Computed values

1. H-terminated Si(111) (one H per surface Si atom), etch step (*Si)SiH2F + H2O(g) → *SiH + SiH2F(OH)(g) (H2O breaking the last Si-Si back bond), supercell cross-section 1.15 nm²: HSE06-D3(BJ)//r²SCAN+rVV10 with a CCSD(T) cluster correction (remark: not checked against measurements) adsorption energy E_ads before reaction (negative = exothermic) -0.18 eV, ΔE (separated reactants → separated products) -0.86 eV, reaction energy from separated reactants to adsorbed products -1.08 eV, E_des of the gaseous product 0.22 eV
2. α-quartz SiO2(0001) surface with 9.7 geminal OH groups per nm², etch step (*O)2SiF2 + CH2F2(g) → (*O)SiF3 + *OCH2F (CH2F2 breaking the Si-O back bond), supercell cross-section 1.44 nm²: RPBE//r²SCAN+rVV10 (remark: not checked against measurements) adsorption energy E_ads before reaction (negative = exothermic) -0.01 eV, reaction energy from separated reactants to product 2.68 eV, energy change on forming the product from the separated reactants at the most favourable site identified 1.58 eV